First-principles data

Formula	Symmetry	Functional	Result
HfGaAl	Imma	DFT-r2SCAN	hafnium 5d density of states at the Fermi energy per eV per hafnium atom 0.51; gallium 4s density of states at the Fermi energy per eV per gallium atom 0.013; gallium 4p density of states at the Fermi energy per eV per gallium atom 0.036; aluminum 3p density of states at the Fermi energy per eV per aluminum atom 0.024
BaPd2In2Ga	P4/mmm	DFT-r2SCAN	barium 5d density of states at the Fermi energy per eV per barium atom 0.47; palladium 4d density of states at the Fermi energy per eV per palladium atom 0.16; indium 5s density of states at the Fermi energy per eV per indium atom 0.039; indium 5p density of states at the Fermi energy per eV per indium atom 0.48; gallium 4s density of states at the Fermi energy per eV per gallium atom 0.062; gallium 4p density of states at the Fermi energy per eV per gallium atom 0.18